DFT results

1. monoclinic Nb3CN2 (010) surface (space group P21, no. 4), 15.6 Å thick layer: hybrid DFT (HSE06) density of states N(E) averaged over approximately E_F ± 0.2 eV 0.287 states/eV per atom
2. anticotunnite Mg2Si (001) surface, 16.0 Å thick layer: DFT (r2SCAN) average nearest-neighbor distance 2.682 Å, distance between the top and bottom atomic planes of the slab 14.15 Å, minimum distance between any two atoms 2.636 Å
3. In3Al2N4As (space group Cm), Ge substituting for Al (next to 1 N), 1 in 6: OFR2 density of states N(E) averaged over approximately E_F ± 0.4 eV 0.069 states/eV per atom
4. YbAuIn (space group P-62m), (10-10) surface, 6.7 Å film: DFT (PBEsol) work function φ 3.19 eV
5. V2Ta Laves phase (space group Fd-3m, no. 227), point defect Mg_Ta, 1 in every 8 substituted: hybrid DFT (HSE06) density of states N(E) averaged over approximately E_F ± 0.4 eV 0.701 states/eV per atom
6. trigonal Cu2RhSc3 (10-10) surface (space group P-3m1, no. 164), 11.8 Å thick layer: DFT (PBEsol) work function φ 3.42 eV
7. Ba6Ru2N6O (space group R-3): DFT (PBEsol) magnetic moment per atom 0.13 Bohr magnetons per atom
8. hexagonal Co3Ti2Ge (space group P63/mmc, no. 194), point defect Al_Ge, 1 in every 6 substituted: hybrid DFT (HSE06) density of states N(E) averaged over approximately E_F ± 0.4 eV 0.616 states/eV per atom
9. pyrite-type GeN2 (110) surface (space group Pa-3, no. 205), 9.9 Å thick layer: PET-OMat-S (machine-learned potential) surface energy σ 1.97 J/m²
10. Au2SnF8, point defect Hg_Au in a sheet, 1 in every 6 substituted: HSE12s calculated E_gap (HOMO-LUMO) 2.317 eV, net magnetic moment of the simulation cell (spin only) 1 Bohr magnetons, largest atomic spin magnetic moment 0.583 Bohr magnetons
11. BiPd4Pt, (010)-oriented film, thickness ≈ 8 Å, indices referred to the ordered cell, Ni substituted for the outermost Pd: DFT (r2SCAN) calculated E_gap 0.00 eV
12. pyrite-type SiN2, point defect Zn_Si, 1 in every 16 substituted: hybrid DFT (HSE06) calculated width of the largest electronic gap close to E_F 5.134 eV, calculated E_gap (HOMO-LUMO) 0.788 eV, net magnetic moment of the simulation cell (spin only) 2 Bohr magnetons, largest atomic spin magnetic moment 0.192 Bohr magnetons
13. orthorhombic MgSeO3 (100) surface (space group Pnma, no. 62), 5.9 Å thick layer: DFT (r2SCAN) calculated direct gap E_g,dir 3.898 eV
14. LiLaPtSn (space group F-43m), Ni substituting for Pt, 1 in 8: AM05 (remark: doubtful: it includes the strain energy of another functional's geometry) energy of substitution 1.21 eV
15. Ba3Pd2Ga2 (space group Immm), (100) surface, 8.7 Å film: hybrid DFT (HSE06) (remark: doubtful: it includes the strain energy of another functional's geometry) surface energy σ 0.56 J/m²
16. La3Pt2Si4 (space group C2/m), neutral La-on-Pt antisite, 27-atom cell: OFR2 density of states N(E) averaged over approximately E_F ± 0.4 eV 0.561 states/eV per atom
17. orthorhombic Ru5Cu3V (space group Imm2, no. 44): MACE-MPA-0 (machine-learned potential) θ_D from the mean sound velocity 383.6 K
18. TiO2-II (space group Pbcn), Co substituting for Ti, 6.25% Co: DFT (PBEsol) net magnetic moment of the simulation cell (spin only) 1 Bohr magnetons, largest atomic spin magnetic moment 0.662 Bohr magnetons
19. orthorhombic Y5Si3 (space group Fmmm, no. 69), point defect Ge_Si (10-fold site), 1 in every 12 substituted: DFT (r2SCAN) lattice parameter a 10.72 Å, unit-cell edge length b 10.72 Å, volume change per atom 0.331 %
20. tetragonal Al4GaAg3Sr2 (space group P-4m2, no. 115), point defect V_Ag^{0} (4-fold site), 30-atom supercell, elemental reference states: DFT (PBEsol) defect formation enthalpy ΔH_f 1.05 eV
21. scheelite-type VLuO4: hybrid DFT (HSE06) lattice parameter a 4.970 Å, c lattice constant 11.05 Å, calculated density 7.053 g/cc, average nearest-neighbor distance 1.810 Å, minimum distance between any two atoms 1.710 Å; vs measured: VLuO4 (zircon-type, I41/amd): density 6.266 g/cm³ (single crystal, 296 K, X-ray density, single-crystal X-ray diffraction)
22. cubic W3V (space group Fm-3m, no. 225), point defect Vac_W^{0} (next to 8 W), supercell of 32 atoms, under tungsten-rich conditions: OFR2 (remark: doubtful: it includes the strain energy of another functional's geometry) defect formation enthalpy ΔH_f 4.53 eV
23. ZnCu2Au, (110)-oriented film, ~9 Å thick ({101} of the parent tetragonal lattice): DFT (LDA) (remark: doubtful) density of states N(E) averaged over approximately E_F ± 0.2 eV 0.310 states/eV per atom
24. YCo2P2 (space group P4/nmm), (100) surface, 3.9 Å film: DFT (r2SCAN) work function φ 3.83 eV